Within r2SCAN, Ga<sub>6</sub>Cr<sub>6</sub>Hf in Imm2, orthorhombic is found to have a size of the spin moment per chromium atom with spin-orbit interaction included of 2.74 Bohr magnetons.

FeLiNaI<sub>5</sub> in C2/c, monoclinic was studied in r2SCAN+U+rVV10, where its size of the spin moment per iron atom with spin-orbit interaction included equals 3.79 Bohr magnetons.

Within r2SCAN, Li2BaPaF8 in I-4 is found to have a size of the spin moment per protactinium atom with spin-orbit interaction included of 0.75 Bohr magnetons and a total m<sub>s</sub> (with SOC) of 0.93 μB per formula unit.

OsCu<sub>2</sub>Cl<sub>6</sub> in R-3, rhombohedral was studied in r2SCAN+rVV10, where its size of the spin moment per osmium atom with spin-orbit interaction included equals 0.83 Bohr magnetons.

USr<sub>3</sub>S<sub>7</sub> in Imm2, orthorhombic was studied in r2SCAN+rVV10, where its size of the spin moment per uranium atom with spin-orbit interaction included equals 1.71 Bohr magnetons and its total m<sub>s</sub> (with SOC) equals 1.87 μB per formula unit.

SnFeCs<sub>2</sub>Br<sub>6</sub> in Immm, orthorhombic was studied in r2SCAN+U+rVV10, where its size of the spin moment per iron atom with spin-orbit interaction included equals 3.60 Bohr magnetons.

Within r2SCAN, Al<sub>3</sub>IrTi<sub>2</sub> in P6<sub>3</sub>/mmc, hexagonal is found to have a size of the spin moment per titanium atom with spin-orbit interaction included of 0.88 Bohr magnetons and a total m<sub>s</sub> (with SOC) of 2.25 μB per formula unit.

MnKTeO<sub>6</sub> in P312, trigonal was studied in r2SCAN, where its size of the spin moment per manganese atom with spin-orbit interaction included equals 1.93 Bohr magnetons and its total m<sub>s</sub> (with SOC) equals 2.00 μB per formula unit.